4H-silicon carbide [P63mc, hexagonal], Mg_Si–As_Si center, 4H polytype, charge +1, spin 1, on the hexagonal site of Si and the quasi-cubic site of Si, about Cs symmetry, nucleus: C with 3 Si at 1.85 to 1.86 Å and 1 Mg at 2.13 Å, with the most spin
functional: DFT-HSE06
smallest-magnitude principal value of the ¹³C hyperfine tensor: -2.57 MHz
¹³C hyperfine tensor eigenvalue with the second-largest absolute value: -3.52 MHz
¹³C hyperfine principal value Azz (largest in magnitude): 68.9 MHz
core-polarization contribution to the ¹³C isotropic hyperfine coupling constant: -28.0 MHz

cubic diamond (carbon), point defect In_C, charge 0, spin 1/2, about C3v symmetry, nucleus: C with 3 C at 1.49 Å and 1 In at 1.95 Å, with the most spin
functional: DFT-HSE06
smallest-magnitude principal value of the ¹³C hyperfine tensor: 8.39 MHz
¹³C hyperfine tensor eigenvalue with the second-largest absolute value: 8.39 MHz
¹³C hyperfine principal value Azz (largest in magnitude): 169 MHz
core-polarization contribution to the ¹³C isotropic hyperfine coupling constant: -64.1 MHz